DFT results

crystal & space group & case & method & WF [eV] \\
\hline
HfOs & Pm-3m & (110) surface, 11.4 Å film & GGA-PBE & 4.51 \\